| Formula | Space group | Method | Remark | Result |
|---|---|---|---|---|
| HfNbRh6 | P4/mmm | r²SCAN | - | ab-plane electron-phonon resistivity at room temperature 8.685 uOhm cm; c-axis ρe-ph at room temperature 11.29 uOhm cm; λe-ph 0.261; electron mean free path λ (300 K) 11.47 nm |
| LuGaTe3 | #36 | r2SCAN+D3(BJ) | - | volume 32.9 Å³ per atom |
| Mg2Nb2O7 | #12 | PET-OMAD-S (machine-learned potential) | without LO-TO splitting | ω_max(Γ) 904 cm-1 |
| KNa4Cl5 | R-3m | LDA | - | volume 22.1 Å³ per atom |